Simulation summary

Al3As2Sb in P3m1, (11-20) surface, 10.3 Å film | DFT-PBE | electron affinity (EA) 4.41 eV
AlBN₂ in Pmc2₁, (010) surface, 5.0 Å thick layer | DFT-PBEsol | electron affinity (EA) 4.11 eV
BaTlSiH in P3m1, (11-20) surface, 9.0 Å film | DFT-PBEsol | electron affinity (EA) 3.34 eV
HfZrO4 in Pmmn, (010) surface, 3.6 Å film | HSE06@PBE | electron affinity (EA) 1.87 eV
AuScO₂ in P6₃/mmc, (10-10) surface, 11.2 Å thick layer | DFT-PBEsol | electron affinity (EA) 3.33 eV
Sb₂SSeTe in Pm, 2D sheet, 3L | PBEsol+D3(BJ) (remark: doubtful) | electron affinity (EA) 4.44 eV
InGaAl2P4 in R3m, (11-20) surface, 9.8 Å film | HSE06+D3(BJ) | electron affinity (EA) 4.28 eV
LaYO₃ in P3m1, (11-20) surface, 3.8 Å thick layer | HSE06@PBE | electron affinity (EA) 1.23 eV